First-principles data

| Formula | Symmetry | Functional | Result |
|---|---|---|---|
| K2Mg3Te4 | Cm | r2SCAN+rVV10 | largest e33 over all crystal orientations 0.16 C/m²; largest d33 over all crystal orientations 7.9 pC/N; maximum longitudinal piezoelectric voltage coefficient 99.0 mV m/N; highest piezoelectric coupling k² for thickness-longitudinal vibration 1.1 %; maximum e31,f 0.22 C/m²; highest thin-film figure of merit for energy harvesting (e31,f²/ε) 0.6 GPa |
| Zn₁₂(NH₂)₁₂ClF₁₁ | Cm, #8 | r²SCAN | largest e33 over all crystal orientations 0.84 C/m²; maximum longitudinal piezoelectric voltage coefficient 728.5 mV m/N; highest piezoelectric coupling k² for thickness-longitudinal vibration 51.0 %; max. thickness-shear k² 27.4 %; maximum e31,f 0.49 C/m²; highest thin-film figure of merit for energy harvesting (e31,f²/ε) 2.7 GPa |
| monoclinic calcium pyroniobate | - | r²SCAN | largest e33 over all crystal orientations 1.50 C/m²; largest d33 over all crystal orientations 8.6 pC/N; maximum longitudinal piezoelectric voltage coefficient 27.8 mV m/N; maximum shear piezoelectric coefficient 10.4 pC/N; hydrostatic piezoelectric charge coefficient 3.7 pC/N; highest piezoelectric coupling k² for thickness-longitudinal vibration 3.3 % |
| LiCaPO4 | P63 | r²SCAN | largest e33 over all crystal orientations 0.24 C/m²; largest d33 over all crystal orientations 1.4 pC/N; maximum longitudinal piezoelectric voltage coefficient 17.4 mV m/N; maximum shear piezoelectric coefficient 3.7 pC/N; hydrostatic piezoelectric charge coefficient 5.1 pC/N; highest piezoelectric coupling k² for thickness-longitudinal vibration 0.4 % |